Crystal, Case, Theory, Remark, Average beryllium Born charge along a [e], Mean Born effective charge Z*bb of Be [e], Average Born effective charge of Be along the c axis [e], Average magnesium Born charge along a [e], Mean Born effective charge Z*bb of Mg [e], Average Born effective charge of Mg along the c axis [e]
NaCl-type MgO with 2 Be substituted for Mg per 16 formula units, "one quasi-random cell, (001) film at 0% biaxial strain, space group Cm, pseudocubic axes a ≤ b", PBEsol on r2SCAN+rVV10 geometries, not checked against measurements, 1.93, 1.98, 1.93, 1.97, 1.96, 1.97
NaCl-type MgO with 4 Be substituted for Mg per 16 formula units, "single SQS, (001) film under 0% biaxial strain, space group P1, pseudocubic axes a ≤ b", PBEsol on r2SCAN+rVV10 geometries, not checked against measurements, 1.85, 1.87, 1.82, 1.97, 1.98, 1.98